{"formula": "Ta₂ZrC₃", "sg": "Immm, orthorhombic", "case": "neutral Zr-site vacancy, vs. pure elements, 30 atoms/cell", "xc": "DFT (PBEsol)", "defect formation energy [eV]": 5.85}
{"formula": "CuFeK₂C₆N₆", "sg": "P1̄, triclinic", "case": "neutral N-site vacancy (site 3 of 3), vs. pure elements, 32 atoms/cell", "xc": "hybrid DFT (HSE06)", "remark": "doubtful: it includes the strain energy of another functional's geometry", "defect formation energy [eV]": 4.20}
{"formula": "W2TiMoS8", "sg": "Pmm2", "case": "neutral H interstitial, 24-atom cell, from the pure elements", "xc": "r2SCAN-L", "remark": "doubtful: it includes the strain energy of another functional's geometry", "defect formation energy [eV]": -0.08}
{"formula": "Al₃GaPAs₃", "sg": "P3m1, trigonal", "case": "neutral As-on-Ga antisite defect, vs. pure elements, 32 atoms/cell", "xc": "DFT (r2SCAN)", "defect formation energy [eV]": 2.31}